Simulation summary

the gas-phase ligand exchange Ta(C2H5)F4 + Zn(C2H5)2 → Ta(C2H5)2F3 + Zn(C2H5)F | ωB97X-D3(BJ) | bond length r(Ta–F) (reactant 1, reacting bond): 1.86 Å | Mayer bond order of the first reactant's reacting tantalum–fluorine bond: 1.05 | first reactant's Hirshfeld charge on tantalum: 0.92 e | R_Zn–C (reacting bond in reactant 2): 1.96 Å | Mayer bond order of the reacting Zn-C bond in the second reactant: 0.97 | charge on the zinc centre in the second reactant by Hirshfeld partitioning: 0.48 e
the reactant complex of the gas-phase protolysis TaH2F3 + H2 → TaH3F2 + HF, singlet | ωB97X-D3(BJ) | interatomic distance R(Ta-F) for the bond cleaved during the reaction: 1.88 Å | Mayer bond order of the reaction's scissile Ta–F bond: 1.07 | H···H separation for the bond broken by the reaction: 0.80 Å | Mayer bond order of the H-H bond cleaved in the reaction: 0.70 | d(Ta–H) for the bond formed by the reaction: 2.10 Å | Ta-H Mayer bond order (bond formed by the reaction): 0.24